Simulation summary

Crystal	Space group	Case	Functional	Result
NaLi₃GeO₄	I4₁/a	-	r2SCAN meta-GGA	heat of formation -2.1 eV per atom
Rb₃BiSe₃	P2₁3	-	r2SCAN+rVV10	theoretical energy band gap 2.4 eV
MgTi₅Al₄	P4/m	-	r2SCAN meta-GGA	mass per unit volume 3.67 g/cm^3; E_hull (compound itself excluded from the hull) 56 meV per atom; cohesive energy of the solid 4.26 eV per atom; DOS at EF 0.44 per eV per atom
LiAs₃O₈	P2₁/c	-	r2SCAN+rVV10	theoretical energy band gap 1.8 eV
(0 1 0) TaCoNi₂ surface	Cmcm	-	r2SCAN meta-GGA	work function 4.8 eV
Ca₇FeHf₆N₁₄	P1̄	neutral missing N atom	r2SCAN meta-GGA	total magnetic moment difference (cell with one vacancy minus perfect cell) 1 μ_B
rubidium metaborate	R3̄c	-	r2SCAN meta-GGA	bulk elastic modulus 32 GPa
KCuRh₂Se₄	R3m	-	r2SCAN+rVV10	bulk elastic modulus 77 GPa
Y₃Al₃Mo₂O₁₂	Ia3̄d	-	r2SCAN+U	bulk elastic modulus 175 GPa
RhPt₅Si₂	P2₁/m	no spin	r2SCAN meta-GGA	V/N 15 Å³/atom
BaCd4Al12Se9S12	Cmm2	-	r2SCAN+rVV10	mass per unit volume 3.66 g/cm^3; cohesive energy of the solid 4.10 eV per atom
Cd₃SnSF₆	P1	-	r2SCAN meta-GGA	heat of formation -2.1 eV per atom